| Compound | Space group | System | Functional | Remark | WF [eV] | measured |
|---|---|---|---|---|---|---|
| SrNi2Ge2 | I4/mmm | (101) surface, 11.5 Å film | DFT (PBE) | - | 4.17 | - |
| HfSn2 | - | film, in (0001) orientation,, thickness ≈ 13 Å, Ga substituted for the outermost Sn | DFT (PBE) | - | 3.66 | - |
| WSiC2 | P3m1 | (11-20) facet, 6.2-Å-thick slab | r²SCAN+rVV10 | doubtful | 4.80 | - |
| trigonal Te | - | (0001) facet, 10.0-Å-thick slab | DFT (PBE) | - | 4.50 | Te (A8, P3121): work function = 4.76 eV (photoelectric) |